Computed values

adsorbed CH3F on Ir(111) | RPBE//rev-vdW-DF2 (remark: the same calculation in rev-vdW-DF2 missed its lab check) | adsorption energy (negative if bound) 0.15 eV | formation energy (against CH4(g), HF(g) and H2(g)) 1.36 eV
bulk InAs (F-43m) in which S substitutes for 6.25% of the As (N_S = 1.1×10²¹ cm⁻³), ordered neutral dopants, r2SCAN+rVV10 lattice parameters of the pristine host, spin-orbit coupling neglected | TASK on r²SCAN geometries (remark: the same calculation in HSE06 missed its lab check) | rise of the absorption edge (undoped host with as many electrons in rigid bands) 1.528 eV | optical effective mass (undoped host with as many electrons in rigid bands) 0.272 m_e | unscreened plasma energy (undoped host with as many electrons in rigid bands) 2.37 eV